Formula, Case, Functional, Remark, Result
hydroxylated α-quartz SiO₂(0001) (9.7 geminal silanols/nm²), "etch step (*O)Si(OH)3 + H3PO4(g) → *OH + Si(OH)3(OPO(OH)2)(g) (H3PO4 breaking the last Si-O back bond; once the site has reacted with 1 H2O), simulation cell of 1.44 nm²", HSE06-D3(BJ)//r2SCAN+rVV10, -, "computed gap of the thin slab with its surface states (before the step) 7.48 eV; highest occupied level of the slab (before the step, relative to vacuum) -8.87 eV; lowest unoccupied level of the slab (before the step, relative to vacuum) -1.38 eV; computed gap of the thin slab with its surface states (at the transition state) 7.35 eV; computed gap of the thin slab with its surface states (after the step, with any gaseous product gone) 7.41 eV; highest occupied level of the slab (after the step, with any gaseous product gone, relative to vacuum) -9.07 eV"
otherwise Cl-covered Si(001)-2×1, "reaction BCl3(g) → BCl2* + Cl* (dissociative adsorption) at the two atoms of one dimer (bare Si and bare Si), 2.36 nm² cell", r2SCAN+rVV10, "its k-points omit Γ, so the gap may be too wide", computed gap of the thin slab with its surface states (before the step) 1.16 eV; computed gap of the thin slab with its surface states (at the transition state) 1.05 eV; computed gap of the thin slab with its surface states (with the products adsorbed) 1.84 eV
β-Si₃N₄(0001) with 6.0 × 10¹⁴ NH₂/cm² and 6.0 × 10¹⁴ NH/cm², "etch step (*N)2(*NH)SiF + H2O(g) → (*N)2SiF(OH)···*NH2 (H2O adding across the Si-N back bond (to *NH); biaxially strained by +4%), simulation cell of 1.62 nm²", HSE06-D3(BJ)//r2SCAN+rVV10, -, "computed gap of the thin slab with its surface states (before the step) 4.41 eV; highest occupied level of the slab (before the step, relative to vacuum) -5.15 eV; lowest unoccupied level of the slab (before the step, relative to vacuum) -0.74 eV; computed gap of the thin slab with its surface states (at the transition state) 4.45 eV; computed gap of the thin slab with its surface states (with the products adsorbed) 4.31 eV"